First-principles data

PBEsol gives Bi₃CuZr₅ in #193 (partner: MgO(001)) an adhesion energy per unit area on MgO(001) calculated with PBEsol of 0.58 J/m2, a PBEsol wetting ratio with MgO(001) of 0.25 and a PBEsol interfacial energy with MgO(001) of 1.62 J/m2.
PBEsol gives Ti3Ge2 in P4/mbm (partner: MgO(001), face: (1 0 0)) an adhesion energy per unit area on MgO(001) calculated with PBEsol of 1.19 J/m2 and a PBEsol wetting ratio with MgO(001) of 0.28.